Simulation summary

With r2SCAN, we obtain for an In atom (bonded to 5 O; 2.91 Å from the defect) at an O vacancy (charge 0; the missing O was bonded to 3 In and 1 Zn; nearest metals In at 1.3 Å, In at 2.1 Å, Zn at 2.2 Å, In at 2.9 Å and Ga at 3.0 Å) in amorphous InGaZnO4 (remark: not checked against measurements; a learned potential made the glass; with the core hole its sign may differ) an In 1s BE shift (initial state only) vs. mean In BE of the defect-free film of 0.68 eV and an initial-state ΔBE(In 1s) vs. the same atom without the defect of 0.41 eV.